## Sc3Cu2Ag in P4/mmm
r²SCAN results
(ρλ)_max (worst transport axis): 12.5 ×10⁻¹⁶ Ω m²

## Ga2Pt3Mg2 in R-3m
r²SCAN results
(ρλ)_max (worst transport axis): 125 ×10⁻¹⁶ Ω m²